Formula & Symmetry & Case & Theory & Electron affinity [eV] \\
\hline
SrBiO2Br & Cmcm & (010) surface, ending in Br over Sr, from the bulk band edges & HSE06 hybrid DFT & 2.63 \\
natisite-type Na2TiGeO5 & - & (1 0 1)-oriented surface, half a plane of Na termination above 2 O, from the bulk band edges & r2SCAN meta-GGA & 1.96 \\
Cu3(AsO4)2 & P-1 & (011) surface, ending in Cu over O, from the bulk band edges & r2SCAN meta-GGA & 5.46 \\
spinel zinc thiochromite & Fd-3m & (1 0 0)-oriented surface, half a plane of Zn termination above 2 S, from the bulk band edges & r2SCAN meta-GGA & 5.27 \\
h-yttrium indium oxide & - & (21-30)-oriented surface, half a plane of O termination above 0.5 In (out of YInO), half a plane of O, YIn0.5O2 (out of YInO3) and YInO3, from the bulk band edges & r2SCAN meta-GGA & 3.27 \\
alumotantite (aluminium tantalate) & - & (1 1 0)-oriented surface, O termination above Al, from the bulk band edges & r2SCAN meta-GGA & 3.88 \\
rhombohedral ordered Ga0.5Al1.5O3 & R-3 & (10-11)-oriented surface, AlO termination above O and AlO, from the bulk band edges & HSE06 hybrid DFT & 1.25 \\
orthorhombic Na2UTeO7 & Ama2 & (0 1 0)-oriented surface, half a plane of Na2Te2 termination above O and 2 O, from the bulk band edges & r2SCAN meta-GGA & 3.21 \\